Computed values

Compound  Method  CO2 uptake by weight in the first reaction step [%]
double perovskite Ba2MgOsO6  DFT-r2SCAN  21.3